Relaxed structures from a DFT study of Y on Al's site next to a vacancy of O in Al2O3 (R-3c)

They can include metastable forms and reference structures, such as a clean host or a free molecule. Learned potentials proposed many of the starting structures, and made any amorphous part.

A periodic cell (Al75O113Y, charge -2), relaxed in HSE06:
189
Lattice="4.7596 10.9917 -4.3321 7.1393 -9.6178 -4.3321 -11.8989 -1.374 -4.3321" pbc="T T T"
Al -0.008 0.012 -11.072
Al -0.001 -2.735 -10.585
Al -2.381 1.376 -10.574
Al 2.375 1.377 -10.594
O 1.654 -2.852 -9.75
O 4.029 -1.269 -9.755
O 4.029 1.255 -9.751
O -3.091 -5.368 -9.744
O -0.915 -4.099 -9.729
O -3.107 -2.849 -9.741
O -0.73 -1.257 -9.732
O -3.308 0.003 -9.73
O 1.456 0.003 -9.749
O 6.202 -0.003 -9.744
O -0.732 1.263 -9.735
O -3.111 2.86 -9.733
O 1.651 2.862 -9.746
O -0.93 4.123 -9.742
O -3.108 5.381 -9.743
Al -4.756 -5.514 -8.909
Al 0 -5.483 -8.9
Al -2.38 -1.37 -8.887
Al 2.382 -1.363 -8.908
Al 7.13 -1.37 -8.899
Al -4.754 2.746 -8.906
Al 4.749 2.746 -8.908
Al 0.001 2.75 -8.905
Al -2.382 6.865 -8.906
Al -4.786 -8.251 -8.474
Al -2.379 -4.117 -8.424
Al 2.359 -4.103 -8.421
Al -4.756 -0.003 -8.422
Al 0.004 0.002 -8.415
Al 4.758 0 -8.425
Al 9.51 -0.002 -8.412
Al -2.377 4.122 -8.421
Al 2.378 4.114 -8.425
Al -4.76 8.241 -8.427
O -3.83 -9.613 -7.563
O -1.634 -8.36 -7.554
O -4.037 -6.758 -7.573
O 0.722 -6.75 -7.577
O -6.219 -5.481 -7.555
O -1.463 -5.493 -7.578
O 3.231 -5.448 -7.573
O -4.025 -4.232 -7.58
O 0.709 -4.224 -7.584
O 5.5 -4.246 -7.58
O -6.383 -2.647 -7.589
O -1.653 -2.628 -7.571
O 3.118 -2.631 -7.59
O 7.871 -2.605 -7.584
O -3.83 -1.371 -7.581
O 0.925 -1.39 -7.61
O 5.678 -1.379 -7.583
O 10.442 -1.367 -7.571
O -6.391 -0.113 -7.578
O -1.643 -0.1 -7.558
O 3.119 -0.111 -7.605
O 7.857 -0.11 -7.572
O -4.029 1.487 -7.597
O 0.722 1.489 -7.594
O 5.493 1.479 -7.582
O -1.457 2.748 -7.571
O 3.325 2.737 -7.613
O 8.044 2.75 -7.565
O -6.178 2.765 -7.583
O -4.023 4.025 -7.584
O 0.704 4.032 -7.626
O 5.493 4.006 -7.584
O -6.395 5.626 -7.582
O -1.651 5.606 -7.574
O 3.11 5.598 -7.594
O -3.835 6.87 -7.578
O 0.91 6.871 -7.602
O -6.416 8.138 -7.575
O -1.661 8.124 -7.581
O -4.03 9.722 -7.577
O -6.43 -8.359 -7.54
O 10.211 1.457 -7.522
Al -7.137 -6.87 -6.737
Al -2.388 -6.873 -6.746
Al 2.374 -6.855 -6.743
Al 4.767 -2.766 -6.737
Al -4.746 -2.746 -6.745
Al 0.002 -2.731 -6.73
Al 9.529 -2.744 -6.741
Al -7.103 1.384 -6.737
Al -2.389 1.387 -6.731
Al 2.377 1.37 -6.719
Al 7.133 1.373 -6.731
Al -4.756 5.502 -6.737
Al 0.011 5.498 -6.744
Al 4.764 5.491 -6.746
Al -2.391 9.612 -6.739
Al 2.355 -9.613 -6.256
Al -4.762 -5.501 -6.265
Al -0.007 -5.494 -6.259
Al -7.141 -1.382 -6.268
Al 2.39 -1.389 -6.274
Al 7.142 -1.374 -6.254
Al 0.017 2.749 -6.261
Al 4.755 2.746 -6.262
Al -9.479 2.768 -6.283
Al -4.766 2.76 -6.271
Al -2.38 6.866 -6.259
Al 2.392 6.874 -6.274
Al 7.142 6.872 -6.265
Al 4.78 -5.521 -6.243
Al -2.35 -1.361 -6.225
O 1.713 2.757 -5.594
O 1.671 0.068 -5.504
O -3.14 2.634 -5.46
O 1.466 5.534 -5.467
O 3.981 -9.747 -5.379
O 1.632 -8.134 -5.414
O -0.926 -6.866 -5.419
O 3.809 -6.879 -5.401
O -3.11 -5.606 -5.424
O 1.638 -5.61 -5.409
O -5.486 -4.014 -5.412
O -0.739 -4.016 -5.416
O 4.035 -4.016 -5.415
O -8.048 -2.761 -5.413
O 1.469 -2.776 -5.444
O 6.227 -2.751 -5.416
O -3.303 -2.74 -5.415
O -10.228 -1.518 -5.394
O -5.497 -1.494 -5.421
O -0.704 -1.486 -5.398
O 4.044 -1.498 -5.423
O -7.858 0.11 -5.418
O -3.148 0.118 -5.444
O 6.409 0.11 -5.415
O -5.684 1.378 -5.421
O 3.847 1.38 -5.414
O 6.408 2.637 -5.417
O -7.844 2.653 -5.397
O -5.496 4.247 -5.424
O -0.723 4.226 -5.392
O 4.063 4.259 -5.439
O -3.306 5.499 -5.418
O 6.234 5.5 -5.415
O -0.733 6.762 -5.415
O 4.046 6.767 -5.431
O 1.631 8.346 -5.418
O 6.42 8.339 -5.397
O 3.803 9.576 -5.397
O 6.368 -5.586 -5.346
O -10.353 1.398 -5.347
O -0.897 1.409 -5.33
O 6.361 -8.235 -5.236
Al -2.393 -4.127 -4.576
Al 2.384 -4.125 -4.578
Al -9.513 -0.007 -4.571
Al -4.795 -0.012 -4.571
Al 4.751 -0.001 -4.575
Al -2.423 4.108 -4.57
Al 2.412 4.153 -4.61
Al 4.761 8.238 -4.567
Al 4.725 -8.261 -4.535
Al 0.137 0.036 -4.411
Al 2.372 -6.869 -4.094
Al -4.778 -2.759 -4.101
Al -0.015 -2.772 -4.106
Al 4.768 -2.751 -4.09
Al -2.45 1.314 -4.101
Al -7.151 1.385 -4.091
Al 0.019 5.52 -4.1
Al 4.79 5.51 -4.095
Al 2.37 1.412 -4.023
O 0.927 -4.149 -3.262
O -1.673 -0.099 -3.282
O -6.248 -0.005 -3.254
O -4.101 1.248 -3.257
O -1.92 2.861 -3.295
O 3.243 2.968 -3.277
O 1.099 4.315 -3.322
O 3.111 -5.388 -3.247
O -1.673 -2.888 -3.249
O 3.119 -2.871 -3.247
O 0.754 -1.407 -3.234
O -4.101 -1.286 -3.24
O 3.36 -0.039 -3.249
O 3.199 5.463 -3.241
Y 0.107 2.437 -2.728
Al -2.451 -1.411 -2.404
Al 2.378 -1.372 -2.411
Al -0.052 -0.068 -1.898

A periodic cell (Al75O113Y, charge -1, net moment 1 μB), relaxed in HSE06:
189
Lattice="4.7596 10.9917 -4.3321 7.1393 -9.6178 -4.3321 -11.8989 -1.374 -4.3321" pbc="T T T"
Al 0.002 -0.003 -11.081
Al -0.003 -2.746 -10.595
Al -2.377 1.367 -10.584
Al 2.386 1.373 -10.59
O -3.123 -5.374 -9.75
O -3.104 -2.863 -9.762
O 1.65 -2.839 -9.755
O -0.722 -1.268 -9.77
O -3.307 0.001 -9.752
O 1.464 -0.003 -9.754
O -0.716 1.26 -9.765
O -0.927 -4.117 -9.749
O 4.034 -1.258 -9.75
O 6.217 0.006 -9.741
O 4.017 1.261 -9.725
O -3.119 2.84 -9.725
O 1.652 2.851 -9.743
O -0.931 4.089 -9.74
O -3.115 5.365 -9.744
Al -4.763 -5.495 -8.9
Al -0.014 -5.495 -8.908
Al -2.375 -1.374 -8.906
Al 2.39 -1.37 -8.908
Al 7.142 -1.365 -8.912
Al 0 2.728 -8.897
Al 4.765 2.746 -8.905
Al -4.781 2.753 -8.91
Al -2.378 6.849 -8.912
Al -4.764 -8.25 -8.416
Al -2.384 -4.118 -8.424
Al 2.371 -4.111 -8.424
Al -4.759 -0.013 -8.432
Al 0.023 -0.006 -8.447
Al 4.765 0.006 -8.43
Al 9.517 0.001 -8.424
Al -2.375 4.092 -8.406
Al 2.38 4.113 -8.424
Al -4.756 8.246 -8.43
O -3.876 -1.432 -7.663
O -1.606 -0.12 -7.654
O -3.833 -9.622 -7.585
O -6.412 -8.361 -7.568
O -1.655 -8.354 -7.578
O -4.031 -6.772 -7.574
O 0.724 -6.735 -7.568
O -6.224 -5.516 -7.588
O -1.466 -5.487 -7.572
O 3.303 -5.47 -7.566
O -4.037 -4.262 -7.591
O 0.724 -4.224 -7.583
O 5.49 -4.22 -7.581
O -6.433 -2.664 -7.626
O -1.651 -2.637 -7.583
O 3.111 -2.632 -7.588
O 7.865 -2.634 -7.582
O 0.934 -1.376 -7.587
O 5.682 -1.371 -7.585
O 10.445 -1.372 -7.584
O 3.114 -0.111 -7.58
O 7.868 -0.113 -7.578
O 0.745 1.481 -7.591
O 5.487 1.49 -7.575
O 10.248 1.485 -7.581
O -1.455 2.72 -7.561
O 3.305 2.748 -7.575
O 8.062 2.747 -7.57
O -6.229 2.779 -7.627
O -4.042 4.02 -7.589
O 0.728 4.005 -7.578
O 5.488 4.012 -7.571
O -6.413 5.618 -7.588
O -1.661 5.587 -7.568
O 3.109 5.6 -7.583
O 0.925 6.846 -7.573
O -3.839 6.871 -7.588
O -6.406 8.135 -7.592
O -1.656 8.113 -7.576
O -4.028 9.728 -7.582
O -6.398 -0.111 -7.55
O -4.048 1.441 -7.495
Al -4.777 -2.794 -6.758
Al -7.146 -6.877 -6.73
Al -2.376 -6.873 -6.737
Al 2.382 -6.842 -6.707
Al -0.002 -2.744 -6.741
Al 4.759 -2.739 -6.745
Al 9.516 -2.74 -6.741
Al -2.328 1.286 -6.658
Al -7.159 1.419 -6.74
Al 2.385 1.371 -6.738
Al 7.139 1.371 -6.742
Al -4.764 5.526 -6.739
Al -0.005 5.491 -6.735
Al 4.758 5.497 -6.745
Al -2.368 9.63 -6.743
Al 2.377 -9.601 -6.306
Al -4.759 -5.537 -6.251
Al -0.003 -5.493 -6.259
Al -7.164 -1.4 -6.267
Al 2.378 -1.376 -6.263
Al 7.139 -1.374 -6.26
Al -2.37 -1.344 -6.251
Al 4.759 2.749 -6.256
Al -9.542 2.766 -6.255
Al -4.765 2.833 -6.282
Al 0.014 2.76 -6.259
Al -2.376 6.879 -6.262
Al 2.376 6.866 -6.26
Al 7.138 6.867 -6.26
Al 4.767 -5.486 -6.246
O -5.576 -1.715 -5.47
O -5.825 1.609 -5.46
O 4.035 -9.739 -5.4
O 1.653 -8.119 -5.386
O 6.41 -8.129 -5.408
O -0.92 -6.873 -5.413
O 3.849 -6.832 -5.368
O -3.104 -5.632 -5.412
O 1.647 -5.599 -5.407
O 6.418 -5.604 -5.407
O -5.494 -4.111 -5.404
O -0.726 -4.016 -5.413
O 4.031 -4.006 -5.412
O -8.084 -2.773 -5.423
O -3.312 -2.808 -5.427
O 1.47 -2.756 -5.42
O 6.214 -2.752 -5.424
O -10.242 -1.484 -5.414
O -0.688 -1.501 -5.418
O 4.023 -1.49 -5.43
O -7.86 0.112 -5.414
O 1.662 0.112 -5.413
O 6.395 0.116 -5.435
O -10.445 1.375 -5.413
O -0.845 1.408 -5.387
O 3.845 1.373 -5.406
O 1.667 2.642 -5.418
O 6.41 2.635 -5.405
O -7.944 2.675 -5.405
O -3.133 2.69 -5.407
O -0.726 4.243 -5.409
O 4.026 4.238 -5.422
O -5.502 4.288 -5.423
O -3.306 5.517 -5.415
O 1.457 5.492 -5.413
O 6.213 5.503 -5.427
O -0.726 6.762 -5.416
O 4.03 6.759 -5.42
O 1.667 8.339 -5.392
O 6.404 8.35 -5.42
O 3.846 9.615 -5.41
Y -4.481 0.069 -4.91
Al 4.751 -8.245 -4.572
Al -2.379 -4.135 -4.576
Al 2.378 -4.123 -4.571
Al -9.508 0.005 -4.571
Al 0.009 -0.007 -4.57
Al 4.761 -0.016 -4.577
Al -2.387 4.148 -4.57
Al 2.383 4.126 -4.572
Al 4.759 8.248 -4.574
Al 2.38 -6.874 -4.08
Al -4.765 -2.784 -4.096
Al 0.002 -2.751 -4.097
Al 4.753 -2.766 -4.103
Al -7.127 1.376 -4.074
Al 2.385 1.377 -4.092
Al 0.001 5.502 -4.092
Al 4.748 5.514 -4.107
Al -2.311 1.418 -4.026
O 0.921 -4.123 -3.253
O 3.106 -2.869 -3.252
O 3.104 2.868 -3.253
O 3.101 5.397 -3.26
O 3.103 -5.387 -3.237
O -1.643 -2.869 -3.246
O -4.006 -1.338 -3.191
O 0.742 -1.269 -3.25
O -6.254 0.03 -3.189
O -1.417 -0.005 -3.22
O 3.301 -0.004 -3.25
O 0.747 1.265 -3.235
O -1.623 2.898 -3.229
O 0.923 4.128 -3.246
O -3.953 1.341 -3.106
Al -2.372 -1.384 -2.394
Al 2.377 -1.386 -2.409
Al 0.018 2.752 -2.392
Al 0.009 0 -1.918

A periodic cell (Al75O113Y), relaxed in HSE06:
189
Lattice="4.7596 10.9917 -4.3321 7.1393 -9.6178 -4.3321 -11.8989 -1.374 -4.3321" pbc="T T T"
Al -0.005 -0.003 -11.078
Al 0.002 -2.745 -10.598
Al -2.379 1.372 -10.59
Al 2.369 1.377 -10.579
O 1.654 -2.845 -9.755
O -0.721 -1.265 -9.761
O 6.209 0.011 -9.753
O -0.724 1.26 -9.753
O -3.116 -5.374 -9.748
O -0.929 -4.112 -9.748
O -3.113 -2.849 -9.737
O 4.029 -1.26 -9.749
O -3.304 -0.003 -9.741
O 1.458 0 -9.749
O 4.013 1.264 -9.731
O -3.119 2.843 -9.73
O 1.646 2.862 -9.737
O -0.932 4.097 -9.746
O -3.115 5.369 -9.746
Al -4.764 -5.496 -8.905
Al -0.003 -5.472 -8.899
Al -2.362 -1.366 -8.912
Al 2.387 -1.371 -8.909
Al 7.137 -1.363 -8.914
Al -0.001 2.74 -8.9
Al 4.769 2.745 -8.908
Al -4.776 2.758 -8.906
Al -2.376 6.854 -8.909
Al -4.766 -8.247 -8.42
Al -2.385 -4.122 -8.427
Al 2.385 -4.113 -8.428
Al -4.753 -0.008 -8.434
Al 0.02 0 -8.437
Al 4.763 0.005 -8.428
Al 9.514 0.002 -8.431
Al -2.384 4.113 -8.42
Al 2.384 4.117 -8.415
Al -4.762 8.238 -8.427
O -3.844 -9.622 -7.582
O -6.415 -8.36 -7.576
O -1.696 -8.345 -7.566
O -4.037 -6.763 -7.576
O 0.724 -6.738 -7.578
O -6.223 -5.51 -7.589
O -1.462 -5.488 -7.573
O 3.306 -5.487 -7.584
O -4.033 -4.247 -7.587
O 0.733 -4.228 -7.584
O 5.491 -4.231 -7.584
O -6.429 -2.659 -7.625
O -1.639 -2.64 -7.584
O 3.115 -2.634 -7.59
O 7.867 -2.632 -7.578
O 0.936 -1.374 -7.587
O 5.684 -1.368 -7.583
O 10.44 -1.369 -7.582
O -1.62 -0.12 -7.621
O 3.116 -0.111 -7.579
O 7.866 -0.11 -7.578
O 0.743 1.488 -7.585
O 5.491 1.487 -7.575
O 10.243 1.484 -7.581
O -1.448 2.749 -7.58
O 3.309 2.746 -7.573
O 8.061 2.747 -7.575
O -6.233 2.786 -7.627
O -4.04 4.003 -7.576
O 0.733 4.012 -7.574
O 5.492 4.007 -7.581
O -6.414 5.619 -7.588
O -1.659 5.597 -7.574
O 3.11 5.607 -7.584
O -3.841 6.867 -7.587
O 0.925 6.857 -7.576
O -6.411 8.136 -7.59
O -1.664 8.121 -7.573
O -4.039 9.732 -7.584
O -3.848 -1.366 -7.531
O -6.357 -0.102 -7.483
O -4.037 1.441 -7.515
Al -7.146 -6.877 -6.738
Al -2.394 -6.855 -6.721
Al 2.391 -6.861 -6.731
Al -4.786 -2.804 -6.74
Al 0.026 -2.752 -6.74
Al 4.763 -2.748 -6.75
Al 9.518 -2.739 -6.742
Al -7.127 1.444 -6.706
Al -2.317 1.37 -6.739
Al 2.389 1.371 -6.737
Al 7.141 1.375 -6.746
Al -4.762 5.512 -6.744
Al -0.005 5.496 -6.735
Al 4.76 5.496 -6.75
Al -2.387 9.629 -6.735
Al 2.385 -9.615 -6.321
Al -4.765 -5.533 -6.254
Al 4.768 -5.494 -6.256
Al -7.204 -1.424 -6.286
Al -2.318 -1.417 -6.277
Al 2.385 -1.375 -6.265
Al 7.14 -1.376 -6.262
Al -9.537 2.759 -6.259
Al -4.822 2.794 -6.257
Al 0.035 2.768 -6.251
Al 4.763 2.751 -6.255
Al -2.38 6.873 -6.259
Al 2.377 6.871 -6.257
Al 7.137 6.866 -6.264
Al -0.002 -5.493 -6.25
O 4.031 -9.731 -5.417
O 1.659 -8.128 -5.416
O 6.412 -8.13 -5.413
O -0.921 -6.873 -5.414
O 3.846 -6.853 -5.398
O -3.107 -5.615 -5.413
O 1.651 -5.606 -5.417
O 6.418 -5.608 -5.413
O -5.483 -4.097 -5.406
O -0.728 -4.011 -5.416
O 4.032 -4.013 -5.42
O -8.096 -2.78 -5.424
O 1.473 -2.757 -5.424
O 6.216 -2.753 -5.425
O -3.305 -2.75 -5.414
O -5.621 -1.729 -5.449
O -10.247 -1.488 -5.42
O -0.683 -1.501 -5.424
O 4.028 -1.494 -5.43
O -7.836 0.113 -5.395
O -2.826 0.106 -5.443
O 1.673 0.115 -5.414
O 6.412 0.113 -5.404
O -10.438 1.372 -5.412
O -0.845 1.422 -5.399
O 3.862 1.373 -5.392
O -3.119 2.612 -5.406
O 1.682 2.643 -5.411
O 6.413 2.632 -5.4
O -7.91 2.668 -5.39
O -0.726 4.24 -5.414
O 4.03 4.242 -5.425
O -5.505 4.281 -5.419
O -3.302 5.495 -5.419
O 1.458 5.496 -5.411
O 6.214 5.503 -5.429
O -0.728 6.762 -5.415
O 4.028 6.763 -5.42
O 1.657 8.348 -5.402
O 6.397 8.348 -5.424
O 3.837 9.619 -5.417
Y -4.852 0.144 -4.976
Al 4.754 -8.247 -4.578
Al -2.382 -4.124 -4.571
Al 2.38 -4.128 -4.576
Al -9.529 -0.009 -4.567
Al 0.022 0.005 -4.578
Al 4.762 -0.029 -4.588
Al -2.383 4.119 -4.575
Al 2.39 4.132 -4.57
Al 4.753 8.252 -4.578
Al 2.383 -6.875 -4.094
Al -4.764 -2.765 -4.069
Al 0.002 -2.75 -4.096
Al 4.751 -2.77 -4.108
Al -2.324 1.384 -4.065
Al 2.396 1.387 -4.085
Al 0.001 5.501 -4.091
Al 4.747 5.523 -4.114
Al -7.229 1.434 -4.039
O 0.921 -4.124 -3.258
O -1.649 -2.861 -3.252
O 3.104 -2.869 -3.256
O 0.735 -1.266 -3.256
O 3.106 5.394 -3.252
O 3.106 -5.389 -3.247
O -4.036 -1.304 -3.215
O -1.429 0 -3.237
O 3.306 -0.004 -3.249
O -6.289 0.061 -3.208
O -3.974 1.309 -3.21
O 0.75 1.264 -3.24
O -1.632 2.875 -3.242
O 3.124 2.87 -3.235
O 0.928 4.124 -3.247
Al -2.389 -1.377 -2.411
Al 2.361 -1.395 -2.41
Al 0.012 2.747 -2.401
Al -0.001 0 -1.926

A periodic cell (Al75O113Y, charge +1, net moment 1 μB), relaxed in HSE06:
189
Lattice="4.7596 10.9917 -4.3321 7.1393 -9.6178 -4.3321 -11.8989 -1.374 -4.3321" pbc="T T T"
Al 0.004 0.002 -11.079
Al 0.003 -2.748 -10.597
Al -2.378 1.375 -10.589
Al 2.386 1.374 -10.587
O -0.928 -4.115 -9.752
O 1.654 -2.849 -9.754
O -0.72 -1.259 -9.752
O 6.219 0.001 -9.752
O -3.123 -5.363 -9.746
O -3.118 -2.843 -9.73
O 4.033 -1.263 -9.748
O -3.303 0.003 -9.722
O 1.46 0.003 -9.746
O -0.73 1.257 -9.736
O 4.028 1.261 -9.737
O -3.122 2.838 -9.717
O 1.654 2.857 -9.741
O -0.931 4.098 -9.749
O -3.117 5.369 -9.747
Al -4.767 -5.486 -8.897
Al -0.008 -5.497 -8.91
Al -2.361 -1.368 -8.947
Al 2.391 -1.373 -8.911
Al 7.139 -1.368 -8.909
Al 0.011 2.745 -8.91
Al 4.774 2.744 -8.911
Al -4.792 2.777 -8.937
Al -2.388 6.857 -8.909
Al -4.764 -8.24 -8.406
Al -2.383 -4.137 -8.436
Al 2.382 -4.118 -8.43
Al -4.769 -0.008 -8.43
Al 0.026 -0.004 -8.435
Al 4.763 0.004 -8.431
Al 9.513 0.003 -8.422
Al -2.378 4.126 -8.435
Al 2.388 4.116 -8.42
Al -4.763 8.243 -8.426
O -3.84 -9.616 -7.579
O -6.414 -8.36 -7.569
O -1.659 -8.355 -7.574
O -4.028 -6.758 -7.57
O 0.732 -6.748 -7.574
O -6.221 -5.501 -7.584
O -1.457 -5.491 -7.576
O 3.318 -5.496 -7.592
O -4.029 -4.237 -7.579
O 0.739 -4.24 -7.589
O 5.489 -4.214 -7.581
O -6.436 -2.655 -7.616
O -1.625 -2.652 -7.609
O 3.11 -2.637 -7.589
O 7.869 -2.627 -7.576
O 0.929 -1.378 -7.585
O 5.685 -1.364 -7.58
O 10.442 -1.365 -7.578
O -1.64 -0.125 -7.577
O 3.11 -0.111 -7.581
O 7.869 -0.108 -7.571
O 0.723 1.483 -7.569
O 5.492 1.487 -7.573
O 10.245 1.486 -7.575
O 3.305 2.744 -7.575
O 8.064 2.747 -7.571
O -6.214 2.765 -7.624
O -1.443 2.764 -7.583
O -4.027 3.991 -7.576
O 0.732 4.005 -7.577
O 5.494 4.005 -7.579
O -6.412 5.613 -7.588
O -1.657 5.595 -7.575
O 3.11 5.603 -7.581
O 0.928 6.848 -7.574
O -3.843 6.863 -7.588
O -6.412 8.135 -7.587
O -1.665 8.11 -7.569
O -4.033 9.729 -7.583
O -3.856 -1.347 -7.476
O -6.396 -0.109 -7.531
O -4.025 1.39 -7.433
Al -2.295 1.411 -6.783
Al -7.144 -6.87 -6.745
Al -2.373 -6.868 -6.734
Al 2.392 -6.863 -6.729
Al -4.814 -2.81 -6.732
Al 0.05 -2.774 -6.746
Al 4.759 -2.734 -6.746
Al 9.521 -2.739 -6.746
Al -7.177 1.416 -6.74
Al 2.388 1.37 -6.74
Al 7.139 1.374 -6.746
Al -4.766 5.517 -6.745
Al -0.005 5.488 -6.734
Al 4.758 5.493 -6.748
Al -2.375 9.63 -6.744
Al 2.381 -9.625 -6.311
Al -4.753 -5.534 -6.251
Al 0.003 -5.506 -6.259
Al -2.283 -1.496 -6.347
Al -7.21 -1.402 -6.273
Al 2.384 -1.371 -6.265
Al 7.135 -1.374 -6.259
Al 4.757 2.747 -6.258
Al -9.539 2.773 -6.252
Al -4.78 2.816 -6.285
Al 0.027 2.762 -6.255
Al -2.378 6.873 -6.259
Al 7.135 6.874 -6.268
Al 4.772 -5.473 -6.232
Al 2.378 6.859 -6.249
O 4.032 -9.737 -5.415
O 1.669 -8.13 -5.422
O 6.404 -8.13 -5.419
O -0.917 -6.874 -5.412
O 3.852 -6.852 -5.4
O -3.101 -5.613 -5.411
O 1.656 -5.607 -5.418
O 6.419 -5.6 -5.395
O -5.481 -4.091 -5.4
O -0.728 -4.01 -5.423
O 4.026 -4.004 -5.415
O -8.097 -2.776 -5.423
O 1.462 -2.751 -5.422
O -3.305 -2.726 -5.406
O 6.212 -2.747 -5.419
O -5.626 -1.71 -5.436
O -10.251 -1.482 -5.418
O -0.713 -1.498 -5.427
O 4.024 -1.486 -5.428
O -7.87 0.115 -5.414
O 1.649 0.112 -5.416
O 6.417 0.115 -5.397
O -10.445 1.378 -5.409
O -0.945 1.362 -5.402
O 3.843 1.372 -5.403
O -5.82 1.587 -5.445
O -3.117 2.542 -5.383
O 1.652 2.633 -5.408
O 6.419 2.635 -5.394
O -7.935 2.671 -5.409
O -0.737 4.222 -5.411
O 4.029 4.236 -5.42
O -5.491 4.269 -5.425
O -3.302 5.488 -5.425
O 1.451 5.487 -5.411
O 6.21 5.511 -5.431
O -0.727 6.753 -5.413
O 4.027 6.759 -5.417
O 1.661 8.342 -5.397
O 6.393 8.352 -5.426
O 3.837 9.623 -5.422
Y -4.562 0.008 -4.97
Al 4.753 -8.249 -4.572
Al -2.376 -4.13 -4.562
Al 2.376 -4.127 -4.575
Al -9.518 0.002 -4.567
Al 0.008 -0.019 -4.574
Al 4.756 -0.015 -4.577
Al 2.383 4.125 -4.569
Al -2.378 4.154 -4.56
Al 4.754 8.248 -4.578
Al 2.384 -6.873 -4.092
Al -4.781 -2.802 -4.056
Al -0.001 -2.762 -4.092
Al 4.746 -2.761 -4.105
Al -7.15 1.382 -4.069
Al 2.374 1.375 -4.092
Al 0.005 5.507 -4.084
Al 4.745 5.513 -4.105
Al -2.261 1.491 -3.955
O 0.92 -4.128 -3.259
O 3.097 -2.866 -3.256
O 0.716 -1.262 -3.256
O -1.474 -0.005 -3.277
O 3.287 -0.006 -3.251
O 3.095 2.865 -3.254
O 3.104 5.394 -3.256
O 3.107 -5.388 -3.245
O -1.646 -2.87 -3.249
O -4.009 -1.331 -3.219
O -6.231 0.02 -3.229
O -3.926 1.296 -3.207
O 0.715 1.265 -3.25
O -1.596 2.933 -3.215
O 0.926 4.134 -3.239
Al -2.379 -1.396 -2.39
Al 2.358 -1.39 -2.409
Al 0.039 2.766 -2.371
Al 0.005 0.004 -1.916
